Calculated properties

r2SCAN on HSE06 geometries run on monoclinic hafnia, aluminum–niobium defect pair (Al_Hf–Nb_Hf), charge -1, spin 1/2, about C1 symmetry, nucleus: O with 1 Nb at 2.02 Å and 2 Hf at 2.08 to 2.12 Å, 2.02 Å from the atom with the most spin (remark: in a test radical the isotropic part was over 25% off the all-electron value) finished: isotropic hyperfine interaction with the oxygen-17 nucleus = 0.15 MHz, ¹⁷O anisotropic hfi parameter (A∥ − a)/2 = -3.50 MHz
r2SCAN on HSE06 geometries run on monoclinic zirconium dioxide, aluminum–vacancy defect pair (Al_Zr–Vac_O), charge 0, spin 1/2, on the O site with 3 Zr at a mean 2.09 Å, about C1 symmetry, nucleus: O with 3 Zr at 2.05 to 2.15 Å, 4.55 Å from the atom with the most spin (remark: in a test radical the isotropic part was over 25% off the all-electron value) finished: isotropic hyperfine interaction with the oxygen-17 nucleus = -8.50 MHz, ¹⁷O anisotropic hfi parameter (A∥ − a)/2 = -3.72 MHz
PBEsol on HSE06 geometries run on α-aluminum oxide (space group R-3c, No. 167), chromium-for-aluminum substitution, charge -1, spin 2, about C1 symmetry, nucleus: O with 3 Al at 1.80 to 1.91 Å and 1 Cr at 2.02 Å, 2.02 Å from the atom with the most spin finished: isotropic hyperfine interaction with the oxygen-17 nucleus = -3.75 MHz, ¹⁷O anisotropic hfi parameter (A∥ − a)/2 = -0.36 MHz, ¹⁷O quadrupolar coupling constant CQ = 1.98 MHz, ∫(ρ↑ − ρ↓) dV over the atom's Voronoi cell = 0.072 electrons